First-principles data

At the PET-OMAD-S (machine-learned potential) level, neutral Ru_Ga in Ga2 Pt1 Ru1 in P4/mmm (32-atom supercell, elemental reference states) shows a defect formation enthalpy ΔH_f of 2.18 eV. At the r²SCAN level, neutral Pt_Pd in Ag1 Ga1 Pd1 Pt1 in P4mm (32-atom supercell, elemental reference states) shows a defect formation enthalpy ΔH_f of 0.04 eV. At the GGA-PBEsol level, neutral vanadium on the selenium site in S2 Se2 V5 in C2/m (27-atom supercell, elemental reference states) shows a defect formation enthalpy ΔH_f of 3.29 eV. According to vdW-DF, neutral v_Se (site 4 of 4) in S2 Se8 Zr5 in C2/m (30-atom supercell, elemental reference states) (remark: doubtful: it includes the strain energy of another functional's geometry) has a defect formation enthalpy ΔH_f of 3.16 eV.